First-principles data

r2SCAN meta-GGA gives a (11-20) slab of BeCdHgSe3 [No. 156] (t_film = 8.1 Å) a mean nearest-neighbour (NN) spacing of 2.407 angstrom, a separation of the film's two opposite outermost atomic planes of 7.084 angstrom and a shortest interatomic distance of 2.162 angstrom.
DFT (PBEsol) predicts that a (010) slab of TaPtAl2 [No. 26] (t_film = 5.7 Å) has a mean nearest-neighbour (NN) spacing of 2.602 angstrom, a separation of the film's two opposite outermost atomic planes of 4.011 angstrom and a shortest interatomic distance of 2.546 angstrom.
DFT (PBE) predicts that a (111)-oriented film of lithium telluride (~11 Å thick, outermost Li replaced by In) has a mean nearest-neighbour (NN) spacing of 2.916 angstrom, a height difference Δz between the highest and lowest atoms of 11.21 angstrom and a shortest interatomic distance between a substituted site and the remainder of the film of 3.232 angstrom.
DFT (PBE) predicts that the (001) surface of Al [Fm-3m] (10.1 Å film) has a mean nearest-neighbour (NN) spacing of 2.852 angstrom, a separation of the film's two opposite outermost atomic planes of 8.136 angstrom and a shortest interatomic distance of 2.849 angstrom.
DFT (PBE) predicts that a (100) slab of Li2Ag5 [No. 12] (t_film = 4.9 Å) has a mean nearest-neighbour (NN) spacing of 2.821 angstrom, a separation of the film's two opposite outermost atomic planes of 4.064 angstrom and a shortest interatomic distance of 2.807 angstrom.
r2SCAN meta-GGA predicts that a (11-20) slab of Pb3Sn2SSe4 [No. 160] (t_film = 4.2 Å) has a mean nearest-neighbour (NN) spacing of 2.752 angstrom, a separation of the film's two opposite outermost atomic planes of 2.247 angstrom and a shortest interatomic distance of 2.642 angstrom.
DFT (PBEsol) predicts that the (11-20) surface of CdZnS2 [R3m] (3.9 Å film) has a mean nearest-neighbour (NN) spacing of 2.295 angstrom, a separation of the film's two opposite outermost atomic planes of 2.535 angstrom and a shortest interatomic distance of 2.239 angstrom.
DFT (PBEsol) gives a (001) slab of TiAl2 [No. 141] (t_film = 12.1 Å) a mean nearest-neighbour (NN) spacing of 2.712 angstrom, a separation of the film's two opposite outermost atomic planes of 10.25 angstrom and a shortest interatomic distance of 2.674 angstrom.
DFT (PBE) gives the (100) surface of ZnSnO3 [C2/m] (18.9 Å film) a mean nearest-neighbour (NN) spacing of 1.984 angstrom, a separation of the film's two opposite outermost atomic planes of 16.98 angstrom and a shortest interatomic distance of 1.924 angstrom.
DFT (PBE) gives a (110) slab of B2 TiRu (t_film = 13.1 Å) a mean nearest-neighbour (NN) spacing of 2.616 angstrom, a separation of the film's two opposite outermost atomic planes of 10.91 angstrom and a shortest interatomic distance of 2.523 angstrom.
DFT (PBEsol) gives a (110) slab of zinc blende gallium(III) nitride [No. 216] (t_film = 4.9 Å) a mean nearest-neighbour (NN) spacing of 1.874 angstrom, a separation of the film's two opposite outermost atomic planes of 3.275 angstrom and a shortest interatomic distance of 1.845 angstrom.
DFT (PBEsol) gives a (11-20) slab of LuYPCl [No. 160] (t_film = 5.9 Å) a mean nearest-neighbour (NN) spacing of 2.658 angstrom, a separation of the film's two opposite outermost atomic planes of 4.192 angstrom and a shortest interatomic distance of 2.580 angstrom.
DFT (PBE) gives a (11-20) slab of VSiC2 [No. 156] (t_film = 6.3 Å) a mean nearest-neighbour (NN) spacing of 1.851 angstrom, a separation of the film's two opposite outermost atomic planes of 4.839 angstrom and a shortest interatomic distance of 1.795 angstrom.
DFT (PBEsol) predicts that a (100) slab of Ru3RhCo2Al6 [No. 10] (t_film = 12.4 Å) has a mean nearest-neighbour (NN) spacing of 2.502 angstrom, a separation of the film's two opposite outermost atomic planes of 10.50 angstrom and a shortest interatomic distance of 2.442 angstrom.
DFT (PBE) predicts that the (10-10) surface of hcp Pd [P63/mmc] (14.4 Å film) has a mean nearest-neighbour (NN) spacing of 2.728 angstrom, a separation of the film's two opposite outermost atomic planes of 12.26 angstrom and a shortest interatomic distance of 2.715 angstrom.
r2SCAN+D3(BJ) predicts that a two-dimensional crystal of BiSbSeTe2 [No. 12] (1L) has a mean nearest-neighbour (NN) spacing of 2.995 angstrom, a height difference Δz between the highest and lowest atoms of 7.189 angstrom, an a-axis lattice constant of 4.235 angstrom and a b of 7.349 angstrom.
DFT (PBEsol) predicts that the (111) surface of Cu2O [Pn-3m] (4.9 Å film) has a mean nearest-neighbour (NN) spacing of 1.823 angstrom, a separation of the film's two opposite outermost atomic planes of 3.925 angstrom and a shortest interatomic distance of 1.803 angstrom.
DFT (PBE) gives a (111)-oriented film of MgCd3 (~10 Å thick, outermost Cd replaced by Pd) a mean nearest-neighbour (NN) spacing of 2.740 angstrom, a height difference Δz between the highest and lowest atoms of 7.353 angstrom and a shortest interatomic distance between a substituted site and the remainder of the film of 2.619 angstrom.
DFT (PBE) predicts that a (010)-oriented film of GaAl2As3 (thickness ≈ 12 Å, indexed as {110} in the underlying cubic cell, Sb substituted for the outermost As) has a mean nearest-neighbour (NN) spacing of 2.492 angstrom, a height difference Δz between the highest and lowest atoms of 11.21 angstrom and a shortest interatomic distance between a substituted site and the remainder of the film of 2.611 angstrom.
DFT (PBEsol) gives a (001) slab of rutile chromium dioxide [No. 136] (t_film = 5.8 Å) a mean nearest-neighbour (NN) spacing of 1.755 angstrom, a separation of the film's two opposite outermost atomic planes of 4.664 angstrom and a shortest interatomic distance of 1.723 angstrom.
r2SCAN meta-GGA gives a (001) slab of body-centered tetragonal indium (t_film = 11.2 Å) a mean nearest-neighbour (NN) spacing of 3.328 angstrom, a separation of the film's two opposite outermost atomic planes of 9.287 angstrom and a shortest interatomic distance of 3.320 angstrom.
DFT (PBE) predicts that a two-dimensional crystal of Nb2TaMoS4Se4 has a mean nearest-neighbour (NN) spacing of 2.489 angstrom, a height difference Δz between the highest and lowest atoms of 3.467 angstrom, an a-axis lattice constant of 6.756 angstrom, a b of 11.66 angstrom, an average nearest-neighbor distance around Mo (CN = 6) of 2.508 angstrom and an average nearest-neighbor distance around Ta (CN = 6) of 2.533 angstrom.
DFT (PBEsol) gives the (110) surface of MnAu2 [I4/mmm] (4.7 Å film) a mean nearest-neighbour (NN) spacing of 2.735 angstrom, a separation of the film's two opposite outermost atomic planes of 2.489 angstrom and a shortest interatomic distance of 2.735 angstrom.
DFT (PBE) gives a (11-20) slab of FeNi [No. 166] (t_film = 6.3 Å) a mean nearest-neighbour (NN) spacing of 2.435 angstrom, a separation of the film's two opposite outermost atomic planes of 4.950 angstrom and a shortest interatomic distance of 2.386 angstrom.
DFT-LDA predicts that a (100) slab of gold [No. 139] (t_film = 15.2 Å) has a mean nearest-neighbour (NN) spacing of 2.786 angstrom, a separation of the film's two opposite outermost atomic planes of 13.54 angstrom and a shortest interatomic distance of 2.764 angstrom.
DFT (PBEsol) predicts that a (100) slab of LaCoSi [No. 129] (t_film = 10.0 Å) has a mean nearest-neighbour (NN) spacing of 2.450 angstrom, a separation of the film's two opposite outermost atomic planes of 8.376 angstrom and a shortest interatomic distance of 2.232 angstrom.
DFT (PBE) gives a (10-10) slab of Cu2Al3 [No. 164] (t_film = 10.8 Å) a mean nearest-neighbour (NN) spacing of 2.475 angstrom, a separation of the film's two opposite outermost atomic planes of 9.644 angstrom and a shortest interatomic distance of 2.452 angstrom.
DFT (PBEsol) gives a (0001)-oriented film of antimony (~15 Å thick, outermost Sb replaced by Sn) a mean nearest-neighbour (NN) spacing of 2.925 angstrom, a height difference Δz between the highest and lowest atoms of 12.68 angstrom and a shortest interatomic distance between a substituted site and the remainder of the film of 2.897 angstrom.
DFT (PBE) gives a (100) slab of MgZnF4 [No. 113] (t_film = 7.1 Å) a mean nearest-neighbour (NN) spacing of 1.977 angstrom, a separation of the film's two opposite outermost atomic planes of 6.810 angstrom and a shortest interatomic distance of 1.938 angstrom.
DFT (PBEsol) gives a (101) slab of Ba2Mg [No. 140] (t_film = 8.4 Å) a mean nearest-neighbour (NN) spacing of 3.559 angstrom, a separation of the film's two opposite outermost atomic planes of 6.453 angstrom and a shortest interatomic distance of 3.355 angstrom.
r2SCAN meta-GGA gives a (001) slab of Ni2Cu3 [No. 12] (t_film = 3.9 Å) a mean nearest-neighbour (NN) spacing of 2.408 angstrom, a separation of the film's two opposite outermost atomic planes of 2.853 angstrom and a shortest interatomic distance of 2.405 angstrom.
DFT (PBEsol) predicts that a (110) slab of zinc blende cadmium selenide (t_film = 4.3 Å) has a mean nearest-neighbour (NN) spacing of 2.556 angstrom, a separation of the film's two opposite outermost atomic planes of 2.595 angstrom and a shortest interatomic distance of 2.556 angstrom.